{"compound": "InZrF₅", "space_group": "No. 64", "method": "HSE", "calculated energy band gap [eV]": 4.1}